Simulation summary

wurtzite AlN (space group P63mc), C_N-Ga_Al pair, charge +1, spin 1, about C1 symmetry, nucleus: Al with 3 N at 1.85 to 1.86 Å and 1 C at 2.09 Å, 2.09 Å from the atom with the most spin | DD-PBE0 on HSE06 geometries (remark: the isotropic part lacks core polarization) | isotropic ²⁷Al HFCC: -4.77 MHz | ²⁷Al anisotropic hyperfine constant b (A∥ = a + 2b): 8.41 MHz